Simulation summary

Within LAK on r2SCAN geometries, an O atom (bonded to 1 In, 1 Ga and 1 Zn; 3.74 Å from the defect) (the lower in coupling of 2 such) at an O vacancy holding one H (charge +1; as H on metal; the missing O was bonded to 1 Ga and 2 Zn; nearest metals Ga at 1.9 Å, Zn at 2.1 Å, Zn at 2.2 Å, Zn at 3.0 Å and Ga at 3.0 Å) in amorphous InGaZnO4 of low density (5.24 g/cm³) (remark: such values missed their lab check; a learned potential made the glass; includes a lasting rearrangement of the glass) is found to have an oxygen-17 quadrupolar coupling C_Q of 3.70 MHz.